1. CuGaSSe (space group P3m1): DFT (PBE) N(E) within ~0.2 eV of EF 0.260 states/eV per atom, average band velocity magnitude at EF 2.390 10⁵ m/s
2. rhombohedral Co2NiCu (space group R3m, #160), +2.4% (10-10) biaxial strain, out-of-plane dimension fixed: r2SCAN meta-GGA N(E) within ~0.2 eV of EF 0.832 states/eV per atom, average band velocity magnitude at EF 3.493 10⁵ m/s, spin polarisation in the vicinity of the Fermi level -66.50 %, highest spin magnetic moment among all atomic sites 1.892 Bohr magnetons
3. rhombohedral CuAlOSe (space group R3m, #160): PBE+D3 N(E) within ~0.2 eV of EF 0.245 states/eV per atom, average band velocity magnitude at EF 4.787 10⁵ m/s
4. orthorhombic PtCoNiSi6 (space group Imm2, #44): DFT-LDA N(E) within ~0.2 eV of EF 0.172 states/eV per atom
5. Ta2Nb2AsP3 (space group Pmm2), +2.4% uniaxial strain along [100]: r2SCAN meta-GGA (remark: doubtful: the k-mesh, or the interpolation on it, may be too coarse) N(E) within ~0.2 eV of EF 0.106 states/eV per atom
6. hexagonal LaNi3B2 (space group P6/mmm, #191), fixed LaRh3B2 cell: DFT (PBEsol) N(E) within ~0.2 eV of EF 0.825 states/eV per atom, highest spin magnetic moment among all atomic sites 0.000 Bohr magnetons
7. tetragonal Ru2PtNi (space group P4/mmm, #123), uniaxial strain ∥ [100]: -2.4%: DFT (PBEsol) N(E) within ~0.2 eV of EF 1.698 states/eV per atom, average band velocity magnitude at EF 2.945 10⁵ m/s, E_strained − E_unstrained 7.487 meV per atom, uniaxial stress σ (positive in tension) -7.154 GPa
8. orthorhombic TaSiC2 (space group Pmm2, #25): rev-vdW-DF2 N(E) within ~0.2 eV of EF 0.388 states/eV per atom
9. orthorhombic WRe (space group Cmmm, #65), (100) in-plane biaxial strain of -2%: DFT (PBEsol) N(E) within ~0.2 eV of EF 0.816 states/eV per atom, average band velocity magnitude at EF 7.210 10⁵ m/s, E_strained − E_unstrained 18.26 meV per atom, average in-plane normal stress (+ tensile, − compressive) -9.591 GPa
10. tetragonal PtNiAl2 (space group P4/mmm, #123): DFT (PBE) N(E) within ~0.2 eV of EF 0.383 states/eV per atom, average band velocity magnitude at EF 7.563 10⁵ m/s
11. monoclinic PdNi3Si4 (space group Pm, #6), uniaxial [001] strain of +2%, laterally clamped: DFT (PBE) (remark: doubtful: the k-mesh, or the interpolation on it, may be too coarse) N(E) within ~0.2 eV of EF 0.310 states/eV per atom
12. Ni2Sn (space group P63/mmc), at 10 GPa: LAK N(E) within ~0.2 eV of EF 0.559 states/eV per atom
13. Mn2AsP2 (space group P63/mmc), +1.5% biaxial strain in the (11-20) plane: rev-vdW-DF2 N(E) within ~0.2 eV of EF 0.740 states/eV per atom, E_strained − E_unstrained 4.349 meV per atom, average in-plane normal stress (+ tensile, − compressive) 3.561 GPa
14. hexagonal SiC (space group P63/mmc, #194): rSCAN N(E) within ~0.2 eV of EF 0.086 states/eV per atom
15. tetragonal CoPdNi2 (space group I4/mmm, #139): DFT-LDA N(E) within ~0.2 eV of EF 1.352 states/eV per atom, average band velocity magnitude at EF 2.501 10⁵ m/s, spin polarisation in the vicinity of the Fermi level -74.79 %, highest spin magnetic moment among all atomic sites 1.821 Bohr magnetons
16. tetragonal NbAs2 (space group I4/mmm, #139): PBE+D3(BJ) N(E) within ~0.2 eV of EF 0.460 states/eV per atom
17. monoclinic ordered SrGa1.5Al2.5 (space group P2, #3): DFT (PBEsol) N(E) within ~0.2 eV of EF 0.237 states/eV per atom
18. cubic Be2Ta (space group Fd-3m, #227): r²SCAN+SOC N(E) within ~0.2 eV of EF 0.530 states/eV per atom
19. Se (space group Pm-3m): DFT-LDA N(E) within ~0.2 eV of EF 0.480 states/eV per atom, average band velocity magnitude at EF 16.41 10⁵ m/s
20. PbSnSbH (space group Amm2), on the lattice of PbSnSbF: rev-vdW-DF2 N(E) within ~0.2 eV of EF 0.405 states/eV per atom, average band velocity magnitude at EF 7.487 10⁵ m/s
21. TiTa2Si6 (space group C222): DFT (PBE) N(E) within ~0.2 eV of EF 0.234 states/eV per atom
22. monoclinic Pd2Ni2SiGe3 (space group Pm, #6), uniaxial [100] strain of +3%, laterally clamped: r2SCAN meta-GGA N(E) within ~0.2 eV of EF 0.349 states/eV per atom, E_strained − E_unstrained 9.270 meV per atom, uniaxial stress σ (positive in tension) 6.280 GPa
23. tetragonal IrCuAl2 (space group P4mm, #99): revTPSS N(E) within ~0.2 eV of EF 0.405 states/eV per atom, average band velocity magnitude at EF 4.259 10⁵ m/s
24. orthorhombic TaNbV2N4 (space group Pmm2, #25), (001) in-plane biaxial strain of +3%: DFT (PBE) N(E) within ~0.2 eV of EF 0.106 states/eV per atom, E_strained − E_unstrained 38.35 meV per atom, average in-plane normal stress (+ tensile, − compressive) 19.81 GPa